First-principles data

Within r2SCAN+U shifted to the HSE06 gap, RbInUCl6 (space group P-31c) is found to have an onset of direct absorption at 1 per μm of 3.01 eV, a calculated onset above band gap of 0.06 eV, an onset of direct absorption at 10 per μm of 5.35 eV, a direct absorption at 589 nm of 0.00 per μm and an efficiency of an ideal solar cell 0.5 μm thick by direct absorption of 2.6 %.
Within r2SCAN+U, BaGaWO5 (space group C2/c) is found to have a formation energy of -2.49 eV per atom.
orthorhombic MnCoSi (space group Pnma) was studied in r²SCAN (remark: metallic, and in good metals electrons carry most of the heat), where its electronic thermal conductivity by Wiedemann Franz at 300 K (PBEsol) equals 13 W/(m K), its bulk over shear modulus equals 1.80, its longitudinal sound speed equals 6.67 km/s, its transverse sound speed equals 3.77 km/s, its mean sound speed equals 4.19 km/s, its Debye temperature equals 545 K and its minimum lattice thermal conductivity equals 1.5 W/(m K).
Within r²SCAN, ScZrPd6 (space group P4/mmm) (remark: metallic, and in good metals electrons carry most of the heat) is found to have an electronic thermal conductivity by Wiedemann Franz at 300 K of 100 W/(m K), a bulk over shear modulus of 2.12, a longitudinal sound speed of 5.27 km/s, a transverse sound speed of 2.84 km/s, a mean sound speed of 3.17 km/s, a Debye temperature of 376 K and a minimum lattice thermal conductivity of 0.97 W/(m K).
Within r²SCAN, Sr3Ga4Sn2 (space group C2/m) is found to have a states at the Fermi level of 0.26 per eV per atom.
Er2OS2 (space group P21/c) was studied in r²SCAN, where its mean electron effective mass equals 2.40 electron masses.
Mg2Ag9Ga (space group P4/mmm) was studied in r²SCAN, where its volume equals 17.3 Å³ per atom.
SiSe2F5 (space group C2/m) was studied in r2SCAN+rVV10, where its reflectance (450 nm) equals 14 %, its reflectance (550 nm) equals 11 %, its reflectance (633 nm) equals 9 % and its reflectance (650 nm) equals 9 %.
RbCdIn6 (space group P4/mmm) was studied in r²SCAN, where its interband ε2 (0.5 eV) equals 110, its interband ε2 (0.75 eV) equals 70, its interband ε2 (1 eV) equals 41, its interband ε2 (1.25 eV) equals 30, its interband ε2 (1.5 eV) equals 27 and its interband ε2 (2 eV) equals 18.
Within HSE06, 2H-BaMnO3 (space group P63/mmc) is found to have a calculated least direct gap of 3.88 eV.
Au8In2Ge (space group Immm) was studied in r²SCAN, where its colour CIELAB (L*) equals 87, its colour CIELAB (a*) equals 0.00, its colour CIELAB (b*) equals 6 and its colour CIELAB (C*) equals 6.
Within r2SCAN+rVV10 shifted to the HSE06 gap, ammonium aluminum carbonate hydroxide (space group Pnma) is found to have an onset of direct absorption at 1 per μm of 8.11 eV, a calculated onset above band gap of 0.72 eV, an onset of direct absorption at 10 per μm of 8.34 eV, a direct absorption at 589 nm of 0.00 per μm and an efficiency of an ideal solar cell 0.5 μm thick by direct absorption of 0.0 %.
Within HSE06, gamma-lithium boron nitride is found to have a calculated least direct gap of 4.51 eV and a calculated band gap with spin-orbit coupling of 4.51 eV.
Within r²SCAN, Ni5SbAs (space group P4/mmm) is found to have an electrons per atom (filled shells, Ni 3d) of 8.9, a band centre from the Fermi level (filled shells, Ni 3d) of -2.11 eV, an electrons per atom (filled shells, Sb 5s) of 1.6, a band centre from the Fermi level (filled shells, Sb 5s) of -11.24 eV, an electrons per atom (filled shells, Sb 5p) of 3.7 and a band centre from the Fermi level (filled shells, Sb 5p) of -5.35 eV.
Sr2UTiS6 (space group C2/m) was studied in r²SCAN, where its sizes of spin moments (with spin-orbit coupling, U) equals 1.34 μB, its sizes of spin moments (with spin-orbit coupling, Ti) equals 0.51 μB and its net spin moment (with spin-orbit coupling) equals 1.91 μB per formula unit.
Within r²SCAN, 119Sn Mössbauer spectroscopy of Nb6CoSn2 (space group P-62m) is found to have an isomer shift against CaSnO3 or SnO2 (Sn) of 1.62 mm/s, a quadrupole splitting (Sn) of -0.94 mm/s, a field gradient Vzz (Sn) of 11.4 ×10²¹ V/m² and a field gradient's asymmetry (Sn) of 0.00.